Calculated properties

Q: What does DFT-r2SCAN give for a perfect crystal of fcc Cu (uniaxial tensile strain perpendicular to (113) at 0 K, no Poisson contraction or shear, minimal cell precluding slip, positive in tension)?
A: The tensile stress at 18% strain is 21.4 GPa, the tensile stress at 21% strain is 22.3 GPa, the tensile stress at 24% strain is 22.9 GPa, the tensile stress at 27% strain is 23.0 GPa, the tensile stress at 28.5% strain is 23.1 GPa and the tensile stress at 29.25% strain is 23.0 GPa.

Q: What does DFT-r2SCAN give for the Σ = 5 (310) symmetric tilt boundary about [001] in fcc silver decorated with substitutional gallium (one gallium atom for every 0.27 nm² of grain boundary, elongated normal to it at 0 K with transverse dimensions constrained, 40-site bicrystal of least width 4.1 Å, boundaries separated by 13 Å, strain based on the clean bicrystal's length, positive values tensile) (remark: not fully relaxed)?
A: The tensile stress at 14.25% strain is 6.1 GPa and the tensile stress at 15% strain is 6.3 GPa.

Task: estimate the DFT-r2SCAN result for the bcc Mo Σ9(114)[1-10] symmetric tilt grain boundary containing interstitial N (one nitrogen atom for every 0.21 nm² of grain boundary, elongated normal to it at 0 K with transverse dimensions constrained, 36-site bicrystal of least width 4.5 Å, boundaries separated by 14 Å, strain based on the clean bicrystal's length, positive values tensile).
Answer: tensile stress at 0% strain -3.6 GPa, tensile stress at 3% strain 8.6 GPa, tensile stress at 6% strain 18.1 GPa, tensile stress at 9% strain 25.2 GPa, tensile stress at 12% strain 30.6 GPa and tensile stress at 12.75% strain 31.6 GPa

Q: What does DFT-PBEsol give for interstitial B at the Σ3 (111)[1-10] symmetric tilt grain boundary in bcc W (one B atom per 0.17 nm² of boundary, pulled along its normal at 0 K with the lateral lattice held, 30-site bicrystal 4.5 Å across at its narrowest with boundaries 14 Å apart, strain counted from the clean bicrystal's length, tension positive)?
A: The tensile stress at 18% strain is 42.8 GPa, the tensile stress at 19.5% strain is 44.2 GPa and the tensile stress at 20.25% strain is 31.9 GPa.

Task: estimate the DFT-r2SCAN result for the Σ = 5 (210) symmetric tilt boundary about [001] in fcc aluminum decorated with substitutional lead (one lead atom for every 0.18 nm² of grain boundary, elongated normal to it at 0 K with transverse dimensions constrained, 32-site bicrystal of least width 4.0 Å, boundaries separated by 15 Å, strain based on the clean bicrystal's length, positive values tensile).
Answer: tensile stress at 0% strain -6.6 GPa, tensile stress at 3% strain -2.6 GPa, tensile stress at 6% strain 0.6 GPa, tensile stress at 9% strain 2.7 GPa, tensile stress at 12% strain 3.4 GPa and tensile stress at 15% strain 4.5 GPa

Q: What does RPBE give for the (10-12)[1-210] symmetric tilt grain boundary in hcp Ru (loaded normal to the GB at 0 K, lateral dimensions fixed, 32-site bicrystal, minimum width 2.7 Å, GB spacing 13 Å, 450 eV cutoff, strain relative to the clean bicrystal length, tension positive)?
A: The tensile stress at 0% strain is -0.1 GPa, the tensile stress at 3% strain is 12.3 GPa, the tensile stress at 6% strain is 21.5 GPa, the tensile stress at 9% strain is 28.3 GPa, the tensile stress at 12% strain is 32.3 GPa and the tensile stress at 15% strain is 33.2 GPa.

Task: estimate the DFT-r2SCAN result for the Σ11 (113)[1-10] symmetric tilt grain boundary in fcc Ir (pulled along its normal at 0 K with the lateral lattice held, 22-site bicrystal 2.7 Å across at its narrowest with boundaries 13 Å apart, 450 eV cutoff, strain counted from the clean bicrystal's length, tension positive) (remark: not fully relaxed).
Answer: tensile stress at 9% strain 19.8 GPa

Q: What does RPBE give for the Σ3 (111)[1-10] symmetric tilt grain boundary in CsCl-type NiAl (loaded normal to the GB at 0 K, lateral dimensions fixed, 32-site bicrystal, minimum width 4.0 Å, GB spacing 14 Å, 450 eV cutoff, strain relative to the clean bicrystal length, tension positive)?
A: The tensile stress at 0% strain is -0.1 GPa, the tensile stress at 3% strain is 6.9 GPa, the tensile stress at 6% strain is 12.1 GPa, the tensile stress at 9% strain is 15.7 GPa, the tensile stress at 12% strain is 18.0 GPa and the tensile stress at 15% strain is 19.7 GPa.

Task: estimate the RPBE result for the Σ7 (321)[-111] symmetric tilt grain boundary in fcc Au (pulled along its normal at 0 K with the lateral lattice held, 44-site bicrystal 5.1 Å across at its narrowest with boundaries 12 Å apart, 450 eV cutoff, strain counted from the clean bicrystal's length, tension positive) (remark: not fully relaxed).
Answer: tensile stress at 14.25% strain 5.0 GPa and tensile stress at 15% strain 5.0 GPa